RPBE//r2SCAN+rVV10 gives a neutral Bi atom on Sb's site in clean AlSb(110) (1.61 nm² cell) (remark: r2SCAN+rVV10 missed its lab check) a surface segregation energy referenced to layer 6, negative if favored of -0.33 eV, a segregation energy from the 6th to the 2nd atomic layer, negative if favorable of -0.03 eV, a segregation energy from the sixth atomic layer to the third atomic layer, negative if favourable of -0.04 eV and a segregation energy from layer 6 to layer 4, negative if favorable of -0.01 eV. HSE06-D3(BJ)//r2SCAN+rVV10 gives a neutral C atom on P's site in clean InP (110) facet (1.47 nm² cell) (remark: r2SCAN+rVV10 missed its lab check; its electronic state is in doubt) a surface segregation energy referenced to layer 6, negative if favored of -0.49 eV, a segregation energy from the 6th to the 2nd atomic layer, negative if favorable of -0.15 eV, a segregation energy from the sixth atomic layer to the third atomic layer, negative if favourable of 0.07 eV and a segregation energy from layer 6 to layer 4, negative if favorable of -0.05 eV. r2SCAN+rVV10 gives a neutral Bi atom on Ge's site in Ge(110) surface covered with adsorbed hydrogen (1.36 nm² cell) (remark: this method missed its lab check) a surface segregation energy referenced to layer 6, negative if favored of -0.24 eV, a segregation energy from the 6th to the 2nd atomic layer, negative if favorable of -0.16 eV, a segregation energy from the sixth atomic layer to the third atomic layer, negative if favourable of -0.01 eV, a segregation energy from layer 6 to layer 4, negative if favorable of -0.02 eV and a segregation energy from layer 6 to the outermost layer, with the receiving site's H lost to the gas phase as ½ H2 (negative values favour segregation) of -1.70 eV. HSE06-D3(BJ)//r2SCAN+rVV10 gives a neutral Al atom on Ge's site in Ge(110) surface covered with adsorbed chlorine (1.36 nm² cell) (remark: r2SCAN+rVV10 missed its lab check; includes the strain of a crowded layer; its electronic state is in doubt) a surface segregation energy referenced to layer 6, negative if favored of -0.60 eV. r2SCAN+rVV10 gives a neutral Be atom on In's site in clean InN (10-10) facet (1.61 nm² cell) (remark: this method missed its lab check; may include the trapping of the dopant's carrier) a surface segregation energy referenced to layer 6, negative if favored of -1.92 eV, a segregation energy from the 6th to the 2nd atomic layer, negative if favorable of -0.78 eV, a segregation energy from the sixth atomic layer to the third atomic layer, negative if favourable of -0.43 eV and a segregation energy from layer 6 to layer 4, negative if favorable of -0.16 eV. RPBE//r2SCAN+rVV10 predicts that a neutral B atom on Al's site in clean AlAs (110) facet (1.36 nm² cell) (remark: r2SCAN+rVV10 missed its lab check) has a surface segregation energy referenced to layer 6, negative if favored of -0.26 eV, a segregation energy from the 6th to the 2nd atomic layer, negative if favorable of -0.02 eV, a segregation energy from the sixth atomic layer to the third atomic layer, negative if favourable of -0.07 eV and a segregation energy from layer 6 to layer 4, negative if favorable of -0.02 eV. rev-vdW-DF2//r2SCAN+rVV10 predicts that a neutral Sn atom on Ge's site in Ge(110) surface covered with adsorbed chlorine (1.36 nm² cell) (remark: r2SCAN+rVV10 missed its lab check; includes the strain of a crowded layer) has a surface segregation energy referenced to layer 6, negative if favored of -0.18 eV, a segregation energy from the 6th to the 2nd atomic layer, negative if favorable of -0.11 eV, a segregation energy from the sixth atomic layer to the third atomic layer, negative if favourable of -0.07 eV and a segregation energy from layer 6 to layer 4, negative if favorable of -0.03 eV. r2SCAN+rVV10 gives a neutral Zn atom on In's site in clean InSb(110) (1.80 nm² cell) (remark: this method missed its lab check) a surface segregation energy referenced to layer 6, negative if favored of 0.06 eV, a segregation energy from the 6th to the 2nd atomic layer, negative if favorable of 0.11 eV, a segregation energy from the sixth atomic layer to the third atomic layer, negative if favourable of 0.01 eV and a segregation energy from layer 6 to layer 4, negative if favorable of -0.01 eV. r2SCAN+rVV10 predicts that a neutral As atom on Ge's site in Ge(110) surface covered with adsorbed chlorine (1.36 nm² cell) (remark: this method missed its lab check; includes the strain of a crowded layer) has a surface segregation energy referenced to layer 6, negative if favored of -0.20 eV, a segregation energy from the 6th to the 2nd atomic layer, negative if favorable of -0.06 eV, a segregation energy from layer 6 to layer 4, negative if favorable of -0.05 eV and a segregation energy from layer 6 to the outermost layer, with the receiving site's Cl lost to the gas phase as ½ Cl2 (negative values favour segregation) of -0.14 eV.